r2SCAN+rVV10//rev-vdW-DF2 gives the SiH2Cl2 adsorbate on the NiSi(111) slab with mixed Ni–Si termination and a pre-existing adlayer of 1.7 CH2CHCH2 units per nm² (slab cell with a surface area of 1.16 nm²) (remark: the same calculation in rev-vdW-DF2 missed its lab check on clean surfaces) an Ead (negative = bound) of -0.44 eV and an adsorption energy relative to that on the clean surface (positive = destabilized) of -0.02 eV.
transition-state theory with Eckart tunneling on r2SCAN-D4//ωB97X-D3(BJ) predicts that the exchange reaction TiI4(g) + GeH4(g) → TiHI3(g) + GeH3I(g) (remark: not checked against measurements) has a log₁₀ of the second-order rate constant (cm³ molecule⁻¹ s⁻¹) in the infinite-pressure limit at 100 °C of -30.6, a log₁₀ of the second-order rate constant (cm³ molecule⁻¹ s⁻¹) in the infinite-pressure limit at 200 °C of -26.8, a log₁₀ of the second-order rate constant (cm³ molecule⁻¹ s⁻¹) in the infinite-pressure limit at 300 °C of -24.2 and a log₁₀ of the second-order rate constant (cm³ molecule⁻¹ s⁻¹) in the infinite-pressure limit at 400 °C of -22.4.
PBEsol on HSE06 geometries predicts that Y on Hf's site (charge -1; 0.9 Å into the monoclinic HfO2 from the interface; nearest its centre are Y at 0.0 Å, O at 2.1 Å and O at 2.2 Å) in a stack of (001)-oriented monoclinic HfO2 on amorphous SiO2 (remark: atoms' shifts narrowly missed their lab check; one small model of the interface) has a defect-induced initial-state O 1s CLS of a single atom at 3.0 Å from the centre of the defect of -0.47 eV, a defect-induced initial-state Si 2p CLS of a single atom at 3.1 Å from the centre of the defect of -0.45 eV, a defect-induced initial-state O 1s CLS of a single atom at 3.2 Å from the centre of the defect of -0.12 eV, a defect-induced initial-state Hf 4f CLS of a single atom at 3.4 Å from the centre of the defect of -0.41 eV, a defect-induced initial-state O 1s CLS of a single atom at 3.5 Å from the centre of the defect of -0.17 eV and a defect-induced initial-state Si 2p CLS of a single atom at 3.5 Å from the centre of the defect of -0.57 eV.
rev-vdW-DF2 gives HCOOH(ads) → HCOO(ads) + H(ads) on Ru(10-15) at a C2H5 precoverage of 5.9 nm⁻² (slab cell with a surface area of 1.35 nm²) (remark: this method missed its lab check on clean surfaces' barriers; the layer rearranges into a higher form than its reference, and a lower one may exist; the layer has a lower arrangement that the search missed; the search may have missed a lower arrangement of the layer) a forward activation barrier from the adsorbed reactant of 0.23 eV.